First-principles data

With DFT-r2SCAN, we obtain for Hf₄GaC₂Sb (P6̄m2) a ΔEf of -0.82 eV per atom. With DFT-r2SCAN, we obtain for La₂Ir₃PdAl₄ (P4̄m2) a ΔEf of -0.94 eV per atom.